Calculated properties

Q: What does PBEsol ΔSCF on r2SCAN+rVV10 geometries give for a C atom (in C2H3O2; bonded to 2 O and C) of reacted acetic acid (split into C2H3O2 (on Ti) and H (on O)) on bare rutile-phase TiO$_2$ (110) substrate (0.87 nm⁻² coverage) (remark: not checked against measurements; other products may be lower; less sure, as electrons probably drifted into a level that the hole pulls down)?
A: The C 1s core-level shift (CLS) from the line of C with bonds to 2 O and to C in gas-phase AcOH is -0.80 eV.

Q: What does HSE06 ΔSCF on r2SCAN+rVV10 geometries give for a C atom (in C4H12HfN2; bonded to 3 H and N; one of 4 alike) of the adsorbed product of the step O-H* + O-Hf(NMe2)3* → (O)2Hf(NMe2)2* + HNMe2 (earlier: Hf(NMe2)4 binds at O-H and loses NMe2 as HNMe2) on surface-hydroxylated m-HfO$_2$($\bar{1}$11) (2.3 OH_t and 2.3 OH_br per nm²) (0.76 nm⁻² coverage) (remark: not checked against measurements; the product may have lower forms)?
A: The C 1s binding-energy shift relative to gas-phase Hf(NMe2)4 (C bonded to 3 H and N), averaged over 8 atoms of this kind is -0.46 eV.

Task: estimate the r2SCAN ΔSCF on r2SCAN+rVV10 geometries result for a C atom (bonded to 3 C and Hf; one of 2 alike) of intact adsorbed Hf(MeCp)2Me(OMe) on bare (110)-oriented molybdenum surface (0.65 nm⁻² coverage) (remark: not checked against measurements; partly dissociated, with a bond stretched by over 18%; at best metastable, as a reacted form is lower).
Answer: core-level C 1s binding-energy shift (relative to C bonded to 3 C and Hf in gaseous Hf(MeCp)2Me(OMe), after adding the adsorbate-free surface's work function) -0.30 eV, initial-state part of the C 1s shift (relative to C bonded to 3 C and Hf in gaseous Hf(MeCp)2Me(OMe), after adding the adsorbate-free surface's work function) 1.72 eV and final-state (screening) part of the C 1s shift (relative to C bonded to 3 C and Hf in gaseous Hf(MeCp)2Me(OMe), after adding the adsorbate-free surface's work function) -2.02 eV

Q: What does RPBE ΔSCF on r2SCAN+rVV10 geometries give for a C atom (in C12H30N4W; bonded to 3 H and N; one of 4 alike) of reacted W(NtBu)2(NMe2)2 (split into C10H24N3W (on N and Ta) and C2H6N (on Ta)) on bare cubic TaN(100), distorted (coverage 0.65 per nm²) (remark: not checked against measurements; the thin slab distorts; the surface is metastable, as it has a lower form; the slab is probably too thin, so it may be 0.4 eV off; other products may be lower)?
A: The core-level C 1s binding-energy shift (relative to C bonded to 3 H and N in gaseous W(NtBu)2(NMe2)2, after adding the adsorbate-free surface's work function) is -1.79 eV.

Q: What does HSE06 ΔSCF on r2SCAN+rVV10 geometries give for a C atom (bonded to 3 H and C) of intact adsorbed acetic acid on AlN(0001), with three F for every four top Al atoms (coverage 1.00 per nm²) (remark: not checked against measurements; the slab has an unscreened polarization field; a bond of the surface opens)?
A: The C 1s core-level shift (CLS) from the line of C with bonds to 3 H and to C in gas-phase AcOH is 0.59 eV.

Task: estimate the r2SCAN ΔSCF on r2SCAN+rVV10 geometries result for a C atom (bonded to 2 H, N and C; C-N 1.50 Å, C-C 1.52 Å) of intact adsorbed Zr(NEtMe)4 on clean (0001) surface of β-Si$_3$N$_4$ (0.67 nm⁻² coverage) (remark: not checked against measurements; the surface is metastable, as it has a lower form; partly dissociated, with a bond stretched by over 18%).
Answer: C 1s CLS relative to the free Zr(NEtMe)4 molecule, C bound to 2 H, N and C -0.15 eV, initial-state part of the C 1s shift (relative to C bonded to 2 H, N and C in gaseous Zr(NEtMe)4) 0.98 eV and final-state (screening) part of the C 1s shift (relative to C bonded to 2 H, N and C in gaseous Zr(NEtMe)4) -1.13 eV

Q: What does HSE06 ΔSCF on r2SCAN+rVV10 geometries give for a C atom (in a molecule with no bond to the surface; bonded to 3 H and N; one of 4 alike) of intact adsorbed Mo(NtBu)2(NMe2)2 on hydroxylated α-Al$_2$O$_3$(0001) (15.3 bridging OH/nm²) (0.73 nm⁻² coverage) (remark: not checked against measurements)?
A: The C 1s core-level shift (CLS) vs. C bonded to 3 H and N in gas-phase Mo(NtBu)2(NMe2)2 is -0.87 eV.

Q: What does PBEsol ΔSCF on r2SCAN+rVV10 geometries give for a C atom (in C9H17N2Zr; bonded to 3 H and N; one of 4 alike) of the adsorbed product of the step O-H* + ZrCp(NMe2)3 → O-Zr(C5H5)(NMe2)2* + HNMe2 on hydroxylated wurtzite ZnO(0001), with 5.6 bridging OH per nm² (coverage 0.92 per nm²) (remark: not checked against measurements; the slab has an unscreened polarization field; the product may have lower forms)?
A: The C 1s core-level shift relative to C bonded to 3 H and N in gas-phase ZrCp(NMe2)3 is -2.60 eV.

Task: estimate the r2SCAN ΔSCF on r2SCAN+rVV10 geometries result for a C atom (bonded to 3 H and N; one of 8 alike) of intact adsorbed Zr(NMe2)4 on bare (111)-oriented rhodium surface (1.01 nm⁻² coverage) (remark: not checked against measurements).
Answer: core-level C 1s binding-energy shift (relative to C bonded to 3 H and N in gaseous Zr(NMe2)4, a mean over 8 such atoms, after adding the adsorbate-free surface's work function) -0.36 eV, initial-state part of the C 1s shift (relative to C bonded to 3 H and N in gaseous Zr(NMe2)4, a mean over 8 such atoms, after adding the adsorbate-free surface's work function) 1.95 eV and final-state (screening) part of the C 1s shift (relative to C bonded to 3 H and N in gaseous Zr(NMe2)4, a mean over 8 such atoms, after adding the adsorbate-free surface's work function) -2.31 eV

Q: What does HSE06 ΔSCF on r2SCAN+rVV10 geometries give for a C atom (in C4H13HfO4; bonded to 3 H and O; C-O 1.40 Å; one of 3 alike) of reacted Hf(OMe)4 (turned into C4H13HfO4 (with H from the slab, on O)) on amorphous SiO$_2$ (OSiMe3: 2.1 nm⁻², OH: 2.1 nm⁻²) (0.69 nm⁻² coverage) (remark: not checked against measurements; one small patch, and a learned potential made the glass; the surface is metastable, as it has a lower form; other products may be lower)?
A: The binding-energy shift of the C 1s photoemission line relative to C attached to 3 H and one O in gaseous tetramethoxyhafnium is -1.37 eV.

Q: What does r2SCAN ΔSCF on r2SCAN+rVV10 geometries give for a C atom (bonded to 3 H and N; one of 8 alike) of intact adsorbed Ti(NMe2)4 on bare (111)-oriented iridium surface (0.98 nm⁻² coverage) (remark: not checked against measurements)?
A: The core-level C 1s binding-energy shift (relative to C bonded to 3 H and N in gaseous Ti(NMe2)4, a mean over 8 such atoms, after adding the adsorbate-free surface's work function) is -0.04 eV, the initial-state part of the C 1s shift (relative to C bonded to 3 H and N in gaseous Ti(NMe2)4, a mean over 8 such atoms, after adding the adsorbate-free surface's work function) is 2.19 eV and the final-state (screening) part of the C 1s shift (relative to C bonded to 3 H and N in gaseous Ti(NMe2)4, a mean over 8 such atoms, after adding the adsorbate-free surface's work function) is -2.23 eV.

Task: estimate the HSE06 ΔSCF on r2SCAN+rVV10 geometries result for a C atom (in CH3; bonded to 3 H, and to Si of the surface) of reacted AlMe3 (split into C2H6Al (on Si) and CH3 (on Si)) on bare Si(111), with adatoms and rest atoms (2×2) (coverage 0.65 per nm²) (remark: not checked against measurements; the real surface's full reconstruction is left out; other products may be lower).
Answer: C 1s core-electron binding energy shift (ΔCEBE) relative to C attached to 3 H and Al in an isolated Al(CH3)3 molecule -0.96 eV

Task: estimate the PBEsol ΔSCF on HSE06 geometries result for a C atom (bonded to 4 Si at 1.81 to 1.87 Å; 2.8 Å from the defect's centre; 1.5 Å into the 4H-SiC from the interface at the Si face (0001) of 4H-SiC) at interstitial H (charge -1; 0.7 Å into the amorphous SiO2 from the interface at the Si face (0001) of 4H-SiC) in a stack of nitrided SiO2 on the polar faces of 4H-SiC (remark: atoms' shifts narrowly missed their lab check; one small model of the interface).
Answer: C 1s core-level shift relative to the mean binding energy inside defect-free 4H-SiC -0.92 eV, initial-state term of the C 1s XPS chemical shift, measured from the mean peak position within the 4H-SiC of the defect-free model -1.06 eV and screening contribution to the C 1s binding-energy shift, referenced to the average peak position inside the 4H-SiC without the defect 0.14 eV

Q: What does r2SCAN ΔSCF on r2SCAN+rVV10 geometries give for a C atom (in a molecule with no bond to the surface; bonded to H, 2 C and Ru; one of 8 alike) of intact adsorbed Ru(EtCp)2 on bare MgO(100) (coverage 0.71 per nm²) (remark: not checked against measurements)?
A: The core-level C 1s binding-energy shift (relative to C bonded to H, 2 C and Ru in gaseous Ru(EtCp)2, a mean over 8 such atoms) is -0.61 eV, the initial-state part of the C 1s shift (relative to C bonded to H, 2 C and Ru in gaseous Ru(EtCp)2, a mean over 8 such atoms) is 0.04 eV and the final-state (screening) part of the C 1s shift (relative to C bonded to H, 2 C and Ru in gaseous Ru(EtCp)2, a mean over 8 such atoms) is -0.65 eV.

Task: estimate the PBEsol ΔSCF on r2SCAN+rVV10 geometries result for a C atom (in C2H6Al; bonded to 3 H and Al; C-Al 1.95 Å) of the adsorbed product of the step O-H* + AlMe3 → O-AlMe2* + CH4 on TiN(111), with a full layer of O in the places of the next N, and H on one O in three (coverage 1.08 per nm²) (remark: not checked against measurements; an idealized termination; the product may have lower forms; the hole is probably overscreened in this small cell).
Answer: C 1s CLS (reference: C bonded to 3 H and Al in TMAl gas, WF of the adsorbate-free surface added) -2.55 eV

Q: What does PBEsol ΔSCF on r2SCAN+rVV10 geometries give for a C atom (in C6H18HfN3; bonded to 3 H and N; one of 6 alike) of the adsorbed product of the step O-H* + Hf(NMe2)4 → O-Hf(NMe2)3* + HNMe2 on Ge(100)(2×1) with 0.5 ML OH and 0.5 ML H paired on each dimer, with OH confined to one side of the row (0.78 nm⁻² coverage) (remark: not checked against measurements; the product may have lower forms)?
A: The C 1s binding-energy shift relative to gas-phase Hf(NMe2)4 (C bonded to 3 H and N), averaged over 8 atoms of this kind is -0.68 eV.

Q: What does PBEsol ΔSCF on r2SCAN+rVV10 geometries give for a C atom (bonded to 3 H and N; one of 8 alike) of intact adsorbed Hf(NMe2)4 on (2×2)-O/Ru(0001) (0.25 ML, hcp hollow) (0.99 nm⁻² coverage) (remark: not checked against measurements)?
A: The core-level C 1s binding-energy shift (relative to C bonded to 3 H and N in gaseous Hf(NMe2)4, a mean over 8 such atoms, after adding the adsorbate-free surface's work function) is -0.67 eV.

Q: What does HSE06 ΔSCF on r2SCAN geometries give for B on C's site next to Ge on C's site in C (Fd-3m) (charge +1, atom: C with 1 B at 1.53 Å and 3 C at 1.53 to 1.60 Å, 1.5 Å from the defect) (remark: such values missed their lab check; one k-point can split like atoms by about 0.3 eV)?
A: The C 1s core-level shift relative to the perfect crystal is 0.41 eV.

Task: estimate the r2SCAN ΔSCF result for As on B's site next to C on As's site in cubic BAs (F-43m) (charge -1, atom: C with 3 B at 1.63 to 1.68 Å and 1 As at 2.16 Å, part of the defect) (remark: such values missed their lab check; one k-point can split like atoms by about 0.3 eV; less sure, as charge may have moved towards the hole).
Answer: C 1s core-level shift with respect to C_As in the -1 charge state -0.90 eV and C 1s XPS shift due to final-state effects (referenced to carbon substituting for arsenic in the -1 charge state) -0.65 eV

Task: estimate the HSE06 ΔSCF on r2SCAN+rVV10 geometries result for a C atom (bonded to H and 2 N; C-N 1.33 to 1.34 Å) of intact adsorbed 1,2,4-triazole on hydroxylated ($\bar{1}$11) surface of monoclinic ZrO$_2$ with 4.5 bridging OH groups per nm² (0.75 nm⁻² coverage) (remark: not checked against measurements).
Answer: core-level C 1s binding-energy shift (relative to C bonded to H and 2 N in gaseous triazole, 1.32 and 1.34 Å from its heavy neighbours) -0.94 eV

Q: What does PBEsol ΔSCF on r2SCAN+rVV10 geometries give for a C atom (in C2H5; bonded to 2 H and C, and to Si of the surface) of reacted AlEt3 (split into C4H10AlCl (with Cl from the slab, with no bond to the surface) and C2H5 (on Si)) on (2×1)-reconstructed Si$_{0.5}$Ge$_{0.5}$(100) with each dimer atom capped by a single Cl (0.82 nm⁻² coverage) (remark: not checked against measurements; one random arrangement of the alloy; other products may be lower)?
A: The carbon 1s core-electron binding energy shift (ΔCEBE) from C bonded to 2 H, C and Al in an isolated Al(C₂H₅)₃ molecule is -0.18 eV.

Task: estimate the r2SCAN ΔSCF on r2SCAN+rVV10 geometries result for a C atom (in C2H6N; bonded to 3 H and N; one of 2 alike) of reacted Ti(NMe2)4 (split into C6H18N3Ti (on O and Zn) and C2H6N (on Ga)) on clean a-InGaZnO$_4$ slab (0.86 nm⁻² coverage) (remark: not checked against measurements; one small patch, and a learned potential made the glass; other products may be lower).
Answer: C 1s core-level shift vs. C bonded to 3 H and N in gas-phase Ti(NMe2)4, averaged over 8 such atoms 0.24 eV, initial-state part of the C 1s shift (relative to C bonded to 3 H and N in gaseous Ti(NMe2)4, a mean over 8 such atoms) 1.25 eV and final-state (screening) part of the C 1s shift (relative to C bonded to 3 H and N in gaseous Ti(NMe2)4, a mean over 8 such atoms) -1.01 eV

Q: What does PBEsol ΔSCF on r2SCAN+rVV10 geometries give for a C atom (bonded to 2 H, C and S) of intact adsorbed EtSH on bare (100)-oriented copper surface (0.99 nm⁻² coverage) (remark: not checked against measurements)?
A: The core-level C 1s binding-energy shift (relative to C bonded to 2 H, C and S in gaseous EtSH, after adding the adsorbate-free surface's work function) is -1.43 eV.

Task: estimate the r2SCAN ΔSCF on r2SCAN+rVV10 geometries result for a C atom (in C2H5O; bonded to 2 H, O and C) of the adsorbed product of the step OH* + EtOH → OEt* + H2O on hydroxylated bixbyite In2O3(111), with 3.4 bridging OH per nm² (coverage 0.56 per nm²) (remark: not checked against measurements; the product may have lower forms).
Answer: C 1s CLS relative to the free EtOH molecule, C bound to 2 H, O and C -1.83 eV, initial-state part of the C 1s shift (relative to C bonded to 2 H, O and C in gaseous EtOH) -0.17 eV and final-state (screening) part of the C 1s shift (relative to C bonded to 2 H, O and C in gaseous EtOH) -1.66 eV